Computed values

diffusion of the Si self-interstitial along the coincidence interface of B20 CoSi(001) with Ru(0001), matched at 5:15 surface cells, rotated by 11.6°, Ru strained by 2.5% and -1.4%; RPBE (remark: the same calculation in r2SCAN missed its lab check; an idealized interface; not relaxed in its magnetic state; the defect's lowest form includes an antisite, and might come apart; the interface was relaxed in a higher electronic state); lowest-direction migration energy relative to bulk 0.97 eV
Ga1 N1, Mn on the Ga site, charge +2, 2 unpaired electrons, no free-carrier scattering, 1e20 defects/cm³; PBEsol (partly with r2SCAN force constants) + T-matrix and Boltzmann transport (remark: the same calculation in r2SCAN missed its lab check on dopants that give free carriers; the defect's scattering is probably a little low; leaves out scattering by the defect's spin or reorientation; the change in the bonds probably reaches beyond the atoms calculated; from a small supercell, whose images affect the defect strongly); average rate of phonon scattering by defects at 1 THz from bond-stiffness changes alone 0.017 ns⁻¹; average rate of phonon scattering by defects at 1.5 THz from bond-stiffness changes alone 0.10 ns⁻¹; average rate of phonon scattering by defects at 2 THz from bond-stiffness changes alone 0.38 ns⁻¹; average rate of phonon scattering by defects at 3 THz from bond-stiffness changes alone 2.9 ns⁻¹; average rate of phonon scattering by defects at 4 THz from bond-stiffness changes alone 18 ns⁻¹; average rate of phonon scattering by defects at 6 THz from bond-stiffness changes alone 50 ns⁻¹
second transition state in the aqueous oxidation of the Si-H bond of SiH(SiH3)F-H (a cluster model of silicon) by H2O2, 3 further explicit waters, etchant at 1 mol/L, multistep oxidation; at this point: H-O forms, Si-H breaks, O-O breaks and H transfer; ωB97M-V/SMD//B3LYP-D4; Si-H WBO (bond to leaving group) 0.56; IAO charge on the central Si atom 1.04 e; leaving-hydrogen IAO charge -0.17 e
H interstitial near the Si(001) interface with Si2N2O, 1.3 Å into the Si from interface 2, bonded to 2 Si at charge +1, bonded to 1 Si at charge -1; HISS (remark: one site in one model; shallow levels aren't counted); thermodynamically stable charge state with the Fermi level at the Si valence band maximum 1 e; stable defect charge at the n-type limit of the Si gap (EF = E_CBM) -1 e